First-principles data

Within DFT-r2SCAN, BaAgN (C2/c) is found to have a mean Ag-site bond distance (CN = 2) of 2.109 Å.

monoclinic FrAgCu₂S₂ (C2/m) was studied in DFT-PBEsol, where its mean Ag-site bond distance (CN = 2) equals 2.379 Å.